crystal, method, remark, result
ZrB2(0001) (P6/mmm)/YFeO3(110) (Pnma) interface, r²SCAN+rVV10, this method failed a lab check: work of separation, separation work 3.41 J/m²
Ti2AlC(0001) (P63/mmc)/BN(110) (F-43m) interface, r²SCAN+rVV10, this method failed a lab check: work of separation, separation work 3.81 J/m²
NiCl2(0001) (R-3m)/RbErO2(0001) (R-3m) interface, r²SCAN+rVV10, -, separation work 0.406 J/m²; shortest interatomic distance across the interface 3.76 Å; interface dipole barrier 3.62 eV
VNi3(101) (I4/mmm)/KBiS2(10-14) (R-3m) interface, r²SCAN+rVV10, this method failed a lab check: work of separation, separation work 2.87 J/m²
Ba2MgWO6(110) (Fm-3m)/AgInS2(110) (I-42d) interface, r²SCAN+rVV10, -, separation work 0.666 J/m²; shortest interatomic distance across the interface 2.11 Å; interface dipole barrier -1.24 eV
CdZnTe2(112) (P-4m2) [zincblende (110)]/CaO2H2(0001) (P-3m1) interface, r²SCAN+rVV10, -, separation work 0.174 J/m²; shortest interatomic distance across the interface 2.79 Å; interface dipole barrier 0.204 eV
Y2C3(110) (I-43d)/PbTe(110) (Fm-3m) interface, r²SCAN+rVV10, this method failed a lab check: work of separation, separation work 1.61 J/m²
CaIn2P2(0001) (P63/mmc)/YF3(101) (Pnma) interface, r²SCAN+rVV10, -, separation work 0.613 J/m²; shortest interatomic distance across the interface 2.22 Å; interface dipole barrier 0.460 eV
ZrB2(0001) (P6/mmm)/GaGeTe(0001) (R-3m) interface, r²SCAN+rVV10, this method failed a lab check: work of separation, separation work 1.46 J/m²
Pm-3m CsCl(110) on C2/m Ga2O3(100), r²SCAN+rVV10, -, separation work 0.572 J/m²; shortest interatomic distance across the interface 2.58 Å; interface dipole barrier -1.29 eV
CdTe(100) (F-43m)/TaON(11-1) (P21/c) interface, r²SCAN+rVV10, -, separation work 0.446 J/m²; shortest interatomic distance across the interface 2.34 Å; interface dipole barrier 0.347 eV
"HfSi(110) (Pnma)/BaCu2O2(001) (I41/amd) interface, fit 2", r²SCAN+rVV10, this method failed a lab check: work of separation, separation work 2.20 J/m²
I41/a NbO2(101) on P63mc CdS(11-20), r²SCAN+rVV10, -, separation work 0.664 J/m²; shortest interatomic distance across the interface 2.24 Å; interface dipole barrier -0.217 eV
"Sn(101) (I41/amd)/La2O3(01-11) (P-3m1) interface, fit 2", r²SCAN+rVV10, this method failed a lab check: work of separation, separation work 0.708 J/m²
Au(111) (Fm-3m)/Cu2HgGeS4(110) (I-42m) interface, r²SCAN+rVV10, this method failed a lab check: work of separation, separation work 1.09 J/m²
P63/mmc Mg(0001) on P63/mmc CaIn2P2(0001), r²SCAN+rVV10, this method failed a lab check: work of separation, separation work 1.45 J/m²